DFT results

rev-vdW-DF2 gives SiH₂Cl₂* ⟶ SiH₂Cl* + Cl* on a 8.9 nm⁻² Cl-precovered, Si-terminated Mo₃Si(110) surface (periodic surface cell of 1.35 square nanometres) (remark: this method missed its lab check on clean surfaces' barriers; the layer rearranges into a higher form than its reference, and a lower one may exist; DFT didn't follow the whole path) a reverse barrier height, Eb,rev, from products at infinite separation on the surface of 1.04 eV and a transition-state energy relative to the gas-phase reactant of 2.68 eV.
RPBE//rev-vdW-DF2 predicts that the reaction CH3CH2I* → C2H5* + I* on Ir(111) precovered with 4.8 I per nm² (1.03 nm² cell) (remark: further bonds break past the saddle) has a reverse barrier height, Eb,rev, from products at infinite separation on the surface of 0.82 eV and an ETS(covered) − ETS(clean), both relative to the gas phase of 1.08 eV.
RPBE//rev-vdW-DF2 gives SiCl₄* ⟶ SiCl₃* + Cl* on a 10.1 nm⁻² Pt-precovered, Si-terminated PtSi(011) surface (b < a < c) (periodic surface cell of 1.58 square nanometres) (remark: the surface itself rearranges; an adsorbed state may be short-lived) a reverse barrier height, Eb,rev, from products at infinite separation on the surface of 1.67 eV.
RPBE//rev-vdW-DF2 predicts that the decomposition of surface-bound SiH₂Cl₂ to surface-bound SiH₂Cl and Cl on Si-terminated IrSi(011) (b < a < c) bearing an Si precoverage of 7.6 per nm² (periodic surface cell of 1.57 square nanometres) (remark: the surface itself rearranges) has a reverse barrier height, Eb,rev, from products at infinite separation on the surface of 1.55 eV.
RPBE//rev-vdW-DF2 gives the reaction O2* → 2 O* on Ru(10-15) precovered with 1.2 dmbd per nm² (1.69 nm² cell, dmbd: 2,3-dimethylbutadiene) a reverse barrier height, Eb,rev, from products at infinite separation on the surface of 3.55 eV.
RPBE//rev-vdW-DF2 gives the reaction SiH2I2* → SiHI2* + H* on Ni/Si-terminated NiSi(111) precovered with 2.6 PF3 per nm² (1.16 nm² cell) (remark: an adsorbed state may be short-lived; the barrier may be too high, as the path starts above the reactants' lowest state; the layer rearranges into a higher form than its reference, and a lower one may exist) a reverse barrier height, Eb,rev, from products at infinite separation on the surface of 1.87 eV.
r2SCAN+rVV10//rev-vdW-DF2 predicts that the reaction Si2H6* → 2 SiH3* on Co/Si-terminated CoSi(100) precovered with 1.9 (EtCp) per nm² (periodic surface cell of 1.56 square nanometres) (remark: the same calculation in rev-vdW-DF2 missed its lab check on clean surfaces' barriers; the barrier may be too high, as the path starts above the reactants' lowest state; a lower path, on which other bonds change too, may exist; the slab's lower magnetic state isn't used) has a reverse barrier height, Eb,rev, from products at infinite separation on the surface of 1.85 eV and a transition-state energy relative to the gas-phase reactant of -1.31 eV.
r2SCAN+rVV10//rev-vdW-DF2 predicts that the reaction AlH(CH3)2* → AlH(CH3)* + CH3* on Al-terminated Al3Ti(110) precovered with 3.6 N(CH3)2 per nm² (1.4 nm² cell) (remark: the same calculation in rev-vdW-DF2 missed its lab check on clean surfaces' barriers; the layer rearranges into a higher form than its reference, and a lower one may exist; the saddle has no imaginary mode on a rigid slab; the top lies below the separated reactants or products) has a reverse barrier height, Eb,rev, from products at infinite separation on the surface of 0.51 eV.
optB88-vdW//rev-vdW-DF2 gives the dissociation of adsorbed NH₃ into adsorbed NH₂ and H on NH-precovered Al/Ni-terminated NiAl(110) (6.4 NH/nm²) (periodic surface cell of 0.94 square nanometres) (remark: the same calculation in rev-vdW-DF2 missed its lab check on clean surfaces' barriers) a reverse barrier height, Eb,rev, from products at infinite separation on the surface of 1.14 eV, a transition-state energy relative to the gas-phase reactant of 0.33 eV and an ETS(covered) − ETS(clean), both relative to the gas phase of 0.08 eV.
RPBE//rev-vdW-DF2 gives the reaction SiCl* → Cl* + Si* on Si-terminated tetragonal WSi2(112) precovered with 14.5 Si per nm² (periodic surface cell of 1.24 square nanometres) (remark: the surface itself rearranges; the search may have missed a lower arrangement of the layer) a reverse barrier height, Eb,rev, from products at infinite separation on the surface of 1.23 eV and an ETS(covered) − ETS(clean), both relative to the gas phase of 0.26 eV.
optB88-vdW//rev-vdW-DF2 gives the surface reaction SiH₄* → SiH₃* + H* on silicon-terminated NbSi₂(10-12) precovered with 3.9 N(CH₃)₂/nm² (periodic surface cell of 1.53 square nanometres) (remark: the same calculation in rev-vdW-DF2 missed its lab check on clean surfaces' barriers; the layer rearranges into a higher form than its reference, and a lower one may exist) a reverse barrier height, Eb,rev, from products at infinite separation on the surface of 0.63 eV and an ETS(covered) − ETS(clean), both relative to the gas phase of 0.49 eV.
rev-vdW-DF2 gives SiH₂I₂* → SiHI₂* + H* on Ru/Si-terminated CsCl-type RuSi(110) with 5.1 I/nm² preadsorbed (periodic surface cell of 0.97 square nanometres) (remark: this method missed its lab check on clean surfaces' barriers; the layer rearranges into a higher form than its reference, and a lower one may exist) a reverse barrier height, Eb,rev, from products at infinite separation on the surface of 0.59 eV.